formula, space group, case, method, remark, γ_surf [J m-2]
Ge2 Ni1 Ti1 (100) surface, #31, thickness t = 9.7 Å, r2SCAN, -, 1.2
Be2 Cd3 S4 Te1 (100) surface, #119, thickness t = 5.8 Å, PET-OMAD-S (machine-learned potential), -, 0.4
ordered K₂Se₀.₅Te₀.₅ (112̄0) surface, #166, thickness t = 8.3 Å, PBE, doubtful: it includes the strain energy of another functional's geometry, 0.2
ordered In₀.₅Al₀.₅Sb (112̄0) surface, #156, thickness t = 8.9 Å, MACE-MPA-0 (machine-learned potential), -, 0.4
strontium subnitride (112̄0) surface, #166, thickness t = 9.6 Å, PBEsol, doubtful: it includes the strain energy of another functional's geometry, 0.6
Ge1 O4 Ti1 (010) surface, #65, thickness t = 9.8 Å, PBE, -, 0.9
TiSi2-type titanium digermanide (100) surface, -, thickness t = 3.7 Å, revPBE, doubtful: it includes the strain energy of another functional's geometry, 1.3
Ga1 In1 N1 Sb1 (112̄0) surface, #156, thickness t = 7.8 Å, PET-OMat-S (machine-learned potential), -, 0.1
C1 N2 Ta3 (010) surface, #38, thickness t = 13.5 Å, PBEsol, -, 3.8
N6 Ti5 Zr1 (100) surface, #12, thickness t = 12.8 Å, PET-OMat-S (machine-learned potential), -, 1.4
S4 Sn1 Ti1 (110) surface, #74, thickness t = 10.2 Å, PBE, -, 0.2
Ag1 Li2 (112̄0) surface, #160, thickness t = 4.4 Å, PBE, -, 0.5
Au3 Cu1 (111) surface, #221, thickness t = 6.9 Å, EAM (force field), -, 1.3
delta-tungsten mononitride (112̄0) surface, -, thickness t = 10.0 Å, PBEsol, -, 2.0
double perovskite Cs₂AgInF₆ (110) surface, -, thickness t = 12.7 Å, LDA, doubtful: it includes the strain energy of another functional's geometry, 0.4
N3 Nb1 Ti1 Zr1 (010) surface, #44, thickness t = 8.9 Å, PBEsol, doubtful: it includes the strain energy of another functional's geometry, 1.6